Computed values

We ran r2SCAN meta-GGA on β-phase Ga₂O₃ (C2/m) at a doping level of 3.2×10²¹ cm⁻³ (Si substituting for 8.33% of the Ga atoms) (periodic array of neutral dopants, site beside 4 O, at the undoped r2SCAN lattice, no spin-orbit coupling) (remark: not checked against measurements) and found that its rigid-band EF − E_CBM of the pure host at equal electron concentration is 1.895 eV and its g(EF) of the undoped host in the rigid-band model at equal electron concentration is 3.6e+21 per eV per cm³. We ran ωB97M-V//PBE0-D3(BJ) on the gas-phase reaction SiH3OC(CF3)(CHC(CF3)(O)) → Hhfac + SiH2 (Hhfac: hexafluoroacetylacetone (enol)) (remark: not checked against measurements) and found that its reaction enthalpy at 298 K is 274.4 kJ mol⁻¹. When the etch step *AlBr2 + *Br → AlBr3(g) (the Al is an adatom, and takes Br from the terrace) on RuAl(110) with a terrace Br coverage of 4.0 nm⁻² (1.00 nm² cell) is calculated with r2SCAN+rVV10 (remark: not checked against measurements; r2SCAN+rVV10's magnetism here may be an artefact), the reaction barrier is 0.09 eV and the max_(i<j) (Ej − Ei) along the reaction path, including desorption is 2.90 eV. When a surface O atom (bonded to 2 H and Hf; donating an H bond to O; 0.4 Å above the adsorbate-free surface's top heavy atom) beside intact adsorbed hexafluoroacetylacetone (enol) on hydroxyl-covered monoclinic HfO₂(1̄11) with OH densities of 2.3 nm⁻² (terminal) and 2.3 nm⁻² (bridging) (coverage 0.76 per nm²) is calculated with r2SCAN+rVV10 (remark: at best metastable, as a reacted form is lower; a bond of the surface opens), the minimum bond distance r_min(O–H) is 0.97 Å, the largest bond length d(O–H) is 0.98 Å, the r(O-Hf) is 2.28 Å and the H···acceptor distance of the hydrogen bond donated to O is 1.80 Å. We ran B2GP-PLYP-D3(BJ)//ωB97X-D3(BJ) on electron attachment to an isolated CHF₂CF₂CH₂F molecule with dissociation into neutral CHF₂CF₂ and the CH₂F⁻ anion (parent molecule: 1,1,2,2,3-pentafluoropropane) (remark: not checked against measurements) and found that its minimum energy thermochemically required for the reaction at 0 K is 3.84 eV. We ran scalar-relativistic r2SCAN on a free pair of neutral carbon and tellurium atoms (lowest electronic state found) and found that its highest occupied molecular orbital energy at a separation of 0.45 Å is -3.10 eV, its highest occupied molecular orbital energy at a separation of 0.5 Å is -2.50 eV, its highest occupied molecular orbital energy at a separation of 0.6 Å is -2.59 eV, its highest occupied molecular orbital energy at a separation of 0.7 Å is -2.18 eV, its highest occupied molecular orbital energy at a separation of 0.8 Å is -2.61 eV and its highest occupied molecular orbital energy at a separation of 0.9 Å is -2.91 eV. We ran RPBE//rev-vdW-DF2 on *Ti(CH₃)Cl₃ + *SiH₃ → *Ti(CH₃)Cl₂ + *SiH₃Cl on Si-terminated C54-type TiSi₂(111) and found that its E_act vs. separately adsorbed reactants is 1.42 eV. When a free pair of neutral scandium and indium atoms (lowest electronic state found, relative to the separate atoms) is calculated with scalar-relativistic PBE0 (remark: not checked against measurements; the basis may hold a barely bound electron too tightly), the pair interaction energy at an interatomic distance of 0.25 Å is 10569.8 eV. We ran B2GP-PLYP-D3(BJ)//ωB97X-D3(BJ) on the dissociation of an isolated TeOF₄ molecule into TeOF₃ and F⁻ upon capture of a free electron (remark: not checked against measurements) and found that its minimum energy thermochemically required for the reaction at 0 K is -0.19 eV. We ran HSE06 hybrid DFT on monoclinic (P21/c) Hf₀.₅Zr₀.₅O₂ with La on 12.5% and Ce on 6.25% of cation sites and compensating vacancies on 3.12% of O sites (stress-free, one quasi-random Hf13Zr13La4Ce2O62 cell) (remark: not checked against measurements) and found that its ⟨ε∞⟩ is 4.37. We ran r2SCAN+rVV10 on the band of the bend of OH bonded to three Zn (the higher in wavenumber of 2 such; 9 modes per cell) on hydroxylated wurtzite ZnO(0001) slab carrying 5.6 bridging OH groups per square nanometer (1.1 nm² cell) (remark: such values missed their lab check in r2SCAN+rVV10; the slab has an unscreened polarization field) and found that its intensity-weighted centroid of the harmonic frequencies is 590 cm^-1 and its harmonic frequency with H replaced by D is 442 cm^-1. We ran HSE06 at r2SCAN's lattice on Al on Ga's site next to interstitial F in wurtzite GaN in P63mc (charge +1, Cs symmetry) and found that its length of the defect's F-N bond is 1.476 Å and its length of the defect's Al-F bond is 1.815 Å. When a hexagonal wurtzite AlN(0001) slab between the Al-terminated (001) surfaces of two CoAl electrodes shorted together (8 cation planes thick, CsCl-type CoAl strained to fit the film, abrupt single-domain model) is calculated with PBEsol on r2SCAN+rVV10 geometries (remark: not checked against measurements), the out-of-plane electric field Ez inside the film (negative if antiparallel to P) is 6.0 MV/cm. We ran a collision-limit estimate on ωB97M(2)//PBE0-D3(BJ) on the gas-phase reaction Ga(SiCl3)Cl2 → GaCl2 + SiCl3 (remark: not checked against measurements) and found that its log10 k∞ (s⁻¹), upper bound, 200 °C is -12.4, its log10 k∞ (s⁻¹), upper bound, 300 °C is -6.9 and its log10 k∞ (s⁻¹), upper bound, 400 °C is -3.1. We ran PBEsol ΔSCF on r2SCAN+rVV10 geometries on a surface O atom (bonded to 3 Y; 0.5 Å below the surface's top heavy atom; one of 9 alike) of fluorinated bixbyite Y2O3(111), with 3.1 bridging F per nm² (remark: its lab check passed, but had no case like this) and found that its O 1s BE (vs. E_vac, one-point calibration to experiment) is 533.75 eV and its ΔEB(O 1s) relative to the substrate line is -0.47 eV. When the gas-phase reaction AsCl2(NHtBu) → AsCl2 + NHtBu is calculated with ωB97M-V//PBE0-D3(BJ) (remark: not checked against measurements), the bond dissociation enthalpy (BDE) at 298 K is 272.8 kJ mol⁻¹, the ΔG_rxn at 298 K and 1 bar is 216 kJ mol⁻¹, the ΔG_rxn at 500 K and 1 bar is 176 kJ mol⁻¹ and the ΔG_rxn at 700 K and 1 bar is 136 kJ mol⁻¹.